Computed values

* a-WO<sub>3</sub>, one Ar atom, in the limiting constriction of one cell, whose centre lies 2.71 Å from the nearest atom of the undistorted network, shortest contact 2.97 Å for Ar···O: transition-state theory on r2SCAN+rVV10 (remark: not checked against measurements; a learned potential made the glass; its cells are open ones, with large voids; a lower path may be missing; the top is approximate, as no saddle converged; uncertain by an order of magnitude or more; a real film may be far more permeable) base-10 logarithm of the gas permeability of that cell in mol/(m·s·Pa) at 200 °C in the dilute limit -12.2, base-10 logarithm of the gas permeability of that cell in mol/(m·s·Pa) at 400 °C in the dilute limit -12.5
* a-MgAl<sub>2</sub>O<sub>4</sub>, one Ar atom, at one cell's bottleneck, in a ring of 3 Al, 3 Mg and 6 O atoms, centred 1.5 Å from the nearest atom of the undisturbed glass, closest contact Ar to Mg 2.57 Å: transition-state theory on r2SCAN+rVV10 (remark: not checked against measurements; a learned potential made the glass; bonds of the glass change; uncertain by an order of magnitude or more; a real film may be far more permeable) base-10 logarithm of the gas permeability of that cell in mol/(m·s·Pa) at 25 °C in the dilute limit -84.6, base-10 logarithm of the gas permeability of that cell in mol/(m·s·Pa) at 200 °C in the dilute limit -58.6, base-10 logarithm of the gas permeability of that cell in mol/(m·s·Pa) at 400 °C in the dilute limit -45.4
* borosilicate glass with a 4:15 molar ratio of boron to silicon (model composition Si<sub>30</sub>B<sub>8</sub>O<sub>72</sub>), one NH3 molecule: transition-state theory on PBE0-D3(BJ) on r2SCAN+rVV10 geometries (remark: not checked against measurements; the glass is a bond-switching model; may hold only below about 10^-2 Pa; uncertain by an order of magnitude or more; a real film may be far more permeable; in some cells a lower path may be missing) common logarithm of the infinite-dilution permeability in mol m⁻¹ s⁻¹ Pa⁻¹ at T = 25 °C (median of 5 supercells) -28.1
* a-Ga<sub>2</sub>O<sub>3</sub>, one triplet O2 molecule, in the limiting constriction of one cell, whose centre lies 2 Å from the nearest atom of the undistorted network, shortest contact 2.14 Å for O···Ga: transition-state theory on r2SCAN+rVV10 (remark: not checked against measurements; a learned potential made the glass; bonds of the glass change; the search can miss sites where the gas takes an electron or reacts; the gas only turns or shifts at the saddle; a lower path may be missing; uncertain by an order of magnitude or more; a real film may be far more permeable) base-10 logarithm of the gas permeability of that cell in mol/(m·s·Pa) at 25 °C in the dilute limit -78.1, base-10 logarithm of the gas permeability of that cell in mol/(m·s·Pa) at 200 °C in the dilute limit -55.1, base-10 logarithm of the gas permeability of that cell in mol/(m·s·Pa) at 400 °C in the dilute limit -43.4
* amorphous MgSiO3, one N2 molecule: transition-state theory on PBE0-D3(BJ) on r2SCAN+rVV10 geometries (remark: not checked against measurements; a learned potential made the glass; uncertain by an order of magnitude or more; a real film may be far more permeable; in some cells a lower path may be missing, or the top is approximate, as no saddle converged, or counted from a lower form of the glass, or one of the path's saddles is unconfirmed, so the barrier may be too low) common logarithm of the infinite-dilution permeability in mol m⁻¹ s⁻¹ Pa⁻¹ at T = 25 °C (median of 5 supercells) -69.9, common logarithm of the infinite-dilution permeability in mol m⁻¹ s⁻¹ Pa⁻¹ at T = 200 °C (median of 5 supercells) -50.0, common logarithm of the infinite-dilution permeability in mol m⁻¹ s⁻¹ Pa⁻¹ at T = 400 °C (median of 5 supercells) -39.8, common logarithm of the infinite-dilution permeability in mol m⁻¹ s⁻¹ Pa⁻¹ at T = 900 °C (median of 5 supercells) -29.4
* a-LaAlO<sub>3</sub>, one Ar atom, at one cell's bottleneck, in a ring of 1 Al, 3 La and 4 O atoms, centred 1.14 Å from the nearest atom of the undisturbed glass, closest contact Ar to O 2.52 Å: transition-state theory on r2SCAN+rVV10 (remark: not checked against measurements; a learned potential made the glass; bonds of the glass change; uncertain by an order of magnitude or more; a real film may be far more permeable) base-10 logarithm of the gas permeability of that cell in mol/(m·s·Pa) at 25 °C in the dilute limit -77.0, base-10 logarithm of the gas permeability of that cell in mol/(m·s·Pa) at 200 °C in the dilute limit -53.8, base-10 logarithm of the gas permeability of that cell in mol/(m·s·Pa) at 400 °C in the dilute limit -42.1